With r²SCAN, we obtain for Chevrel-phase DyMo₆S₈ a mean atomic volume of 18.2 Å³ per atom.
Calculations on Rb1 Se2 V1 (space group Fddd, No. 70) with r²SCAN+rVV10 yield a maximum magnetic moment on an individual atom of 1.63 μB, a saturation magnetisation μ_0M_s of 0.00 T and a lowest energy among non-FM spin configurations, referenced to FM of -49 meV per magnetic atom.
Calculations on Cu1 Gd1 K2 Mo2 O10 (space group P1̄, No. 2) with HSE06 yield an E_f of -2.06 eV/atom.
Calculations on MoO₃ (molybdenum(VI) oxide) (space group P4bm, No. 100) (NSP calculation) with r²SCAN+U yield an E_f of -1.86 eV/atom. In experiments on MoO3 (orthorhombic MoO3 type, Pnma), the formation enthalpy is -180.3 kcal/mol (298 K).